Simulation summary

Calculations on SrMg₂Sb₂(0001) [P3̄m1] grown on GaAs(110) [F4̄3m], coincidence cell 3 with r2SCAN+rVV10 yield a work of separation per unit area of 0.692 J/m^2, a minimum atom–atom distance between film and substrate of 2.54 Å and an interface dipole of -1.24 eV.
With r2SCAN+rVV10, we obtain for Pt(110) [Fm3̄m] grown on HfTe₂(0001) [P3̄m1] a work of separation per unit area of 1.40 J/m^2, a minimum atom–atom distance between film and substrate of 2.52 Å and a junction contact potential of 0.521 eV.
Calculations on AgAlTe₂(101) [I4̄2d] grown on BaCu₂O₂(101) [I4₁/amd] with r2SCAN+rVV10 yield a work of separation per unit area of 1.03 J/m^2, a minimum atom–atom distance between film and substrate of 1.70 Å and an interface dipole of 1.79 eV.
With r2SCAN+rVV10, we obtain for R-3m CuCrO2(1-102) on Fm-3m GeTe(100) a work of separation per unit area of 0.703 J/m^2, a minimum atom–atom distance between film and substrate of 2.92 Å and an interface dipole of 0.397 eV.
With r2SCAN+rVV10, we obtain for P-1 In4Sn3O12(001) on I-42d CuBSe2(101) a work of separation per unit area of 1.15 J/m^2, a minimum atom–atom distance between film and substrate of 1.36 Å and an interface dipole of -0.222 eV.
With r2SCAN+rVV10, we obtain for P4/nmm PaAs2(001) on Pm-3m BaMoO3(100) a work of separation per unit area of 1.67 J/m^2, a minimum atom–atom distance between film and substrate of 2.52 Å and a junction contact potential of 1.37 eV.
Calculations on P4/mmm TiAlN2(110) [rock salt (100)] on I4/mcm W2B(211), fit 2 with r2SCAN+rVV10 yield a work of separation per unit area of 2.43 J/m^2, a minimum atom–atom distance between film and substrate of 2.18 Å and a junction contact potential of -2.54 eV.
With r2SCAN+rVV10, we obtain for P42/mnm TiO2(100) on P213 RuSi(100) a work of separation per unit area of 0.801 J/m^2, a minimum atom–atom distance between film and substrate of 1.73 Å and an interface dipole of 0.951 eV.
Calculations on InGaAs₂(100) [P4̄m2] [zincblende (110)] grown on CuGaSe₂(101) [I4̄2d] with r2SCAN+rVV10 yield a work of separation per unit area of 0.731 J/m^2, a minimum atom–atom distance between film and substrate of 2.29 Å and an interface dipole of -0.181 eV.
Calculations on K₂Se₃(100) [Cmc2₁] grown on CuGaS₂(110) [I4̄2d] with r2SCAN+rVV10 yield a work of separation per unit area of 0.688 J/m^2, a minimum atom–atom distance between film and substrate of 2.44 Å and an interface dipole of -0.944 eV.
Calculations on TmTl(111) [Pm3̄m] grown on V₂GaC(0001) [P6₃/mmc] with r2SCAN+rVV10 yield a work of separation per unit area of 2.89 J/m^2, a minimum atom–atom distance between film and substrate of 2.82 Å and a junction contact potential of -0.645 eV.
With r2SCAN+rVV10, we obtain for the interface between Nb(110) and YOF(0001) (remark: this method failed a lab check: a work of adhesion's change between two substrates) an interface separation energy of 0.640 J/m^2, an adhesion energy Wad (capped at twice the metal's surface energy) of 0.640 J/m^2 and a Young–Dupré contact angle of 138 deg.